Crystal, Space group, System, Method, Remark, top zone-centre optical mode [cm^-1]
LuScCu2O2S2, P4mm, -, r²SCAN, without LO-TO splitting, 584
N3Nb2Ti2, C2/m, -, MACE-MPA-0 (machine-learned potential), without LO-TO splitting, 566
La3NiO, Pm-3m, -, vdW-DF2, without LO-TO splitting, 350
NaTe, R3m, -, GGA-PBEsol, without LO-TO splitting, 173
MgSc2Sn, P4/mmm, -, PET-OMat-S (machine-learned potential), without LO-TO splitting, 260
Al2TeSe, R3m, -, MACE-MPA-0+D3(BJ) (machine-learned potential), without LO-TO splitting, 402
Ca3Ge4Sr, Cm, +1% uniaxial strain parallel to [100], GGA-PBEsol, without LO-TO splitting, 214
CdO2Sr, Pnma, -, GGA-PBEsol, without LO-TO splitting, 527
NScZr, P-6m2, +1.5% equibiaxial strain in (11-20), GGA-PBEsol, without LO-TO splitting, 546
Al6Co4NbTa, I4/mmm, "+1% equibiaxial strain in (100), other strain components zero", r²SCAN, without LO-TO splitting, 394
TiC, P-6m2, on the lattice of TiN, GGA-PBEsol, without LO-TO splitting, 415
BiBrCa4Te2, I4/mmm, -, SOGGA11, without LO-TO splitting, 176
Mg2Pb3, R-3m, +2.4% [0001]/[11-20] shear strain, GGA-PBEsol, without LO-TO splitting, 202
AsNbSb2Ta2, Amm2, -, HSE, without LO-TO splitting, 250
LaRh2B2C, I4/mmm, -, MACE-MPA-0 (machine-learned potential), without LO-TO splitting, 1206
SrGa4O7, C2/c, -0.75% uniaxial strain along [010], GGA-PBEsol, without LO-TO splitting, 804
GeHfO7SiSn, P1, -2.4% uniaxial strain parallel to [001], r²SCAN, without LO-TO splitting, 951
AuCuInZr, F-43m, -, BEEF-vdW, without LO-TO splitting, 145
Pd7Ti, Fm-3m, -1.5% equibiaxial strain in (001), GFN1-xTB (tight binding), without LO-TO splitting, 214
Mg5Ni, P4/mmm, -, EAM (force field), doubtful: it relaxed to a cell whose proportions differ from the given one's by over 8%; without LO-TO splitting, 270
Ti4NiPd, Cmmm, -, PET-OMat-S (machine-learned potential), without LO-TO splitting, 307
Ca2HfSb4V, P2/m, -, HSE, without LO-TO splitting, 205
LaCuSi, P63/mmc, -1.5% uniaxial strain along [11-20], GGA-PBEsol, without LO-TO splitting, 304
AuTa5, Cmmm, -, EAM (force field), doubtful: it relaxed to a cell whose proportions differ from the given one's by over 8%; without LO-TO splitting, 152
Mg2Y6Ga3Si, I4mm, -2.4% biaxial strain in the (001) plane, MACE-MPA-0 (machine-learned potential), without LO-TO splitting, 226
Ag3Pt, Pm-3m, -1% equibiaxial strain in (111), HSE, without LO-TO splitting, 180
Ge2PdRhSr, I-4m2, -, HSE, without LO-TO splitting, 221
La3OY, Pm-3m, at 1.5 GPa, AM05, without LO-TO splitting, 304
Au2In, I4/mmm, -, GGA-PBEsol, without LO-TO splitting, 151
CsHgSb, R3m, -, PET-OMat-S (machine-learned potential), without LO-TO splitting, 110
GeSiTa4, I422, -, GGA-PBEsol, without LO-TO splitting, 397
Nb2Ta5, R-3m, -, PET-OMAD-S (machine-learned potential), without LO-TO splitting, 181